At the r2SCAN+rVV10 with PBEsol's Born charges and ε∞ level, a (101) superlattice of rutile TiO2 and ZrO2 (2 and 2 cation planes in turn, stress-free, space group P21/c, the ideal rutile cell's axes, single domain at 0 K and fixed strain) (remark: this method missed its lab check; undoped rutile TiO2 comes out much too soft) shows a cross-plane relative permittivity εr between applied fields of ±1 MV/cm of 60.0, an out-of-plane polarisation induced by a field of 1 MV/cm of 5.22 μC cm⁻² and an energy stored per unit volume at 1 MV/cm along the layer normal of 2.60 J/cm³.

At the DFT (PBEsol) level, (La, Li) co-doped rutile TiO2 (1 Ti-site La and 1 interstitial Li in 16 f.u.) (lowest in energy of the configurations sampled, zero-stress P1 structure, undistorted rutile axes a ≤ b, monodomain at 0 K with strain held fixed) (remark: the same calculation in r2SCAN+rVV10 missed its lab check; the rutile cell is partly reconstructed; the rutile cell can't hold a distortion that may lower it; the cell is polar, so this may be a frozen ferroelectric's response; undoped rutile TiO2 comes out much too soft) shows a large-signal permittivity along c over ±1 MV/cm of 213, an induced dipole moment per unit volume at 1 MV/cm along +c or −c, whichever is dielectrically stiffer of 17.59 μC cm⁻², a stored energy per unit volume at 1 MV/cm applied along c in the stiffer sense of 8.38 J/cm³, a ΔPc at 1 MV/cm (E ∥ c, softer sense) of 20.04 μC cm⁻² and an electrostatic energy density stored under a field of 1 MV/cm applied in the softer sense of the c axis of 9.45 J/cm³.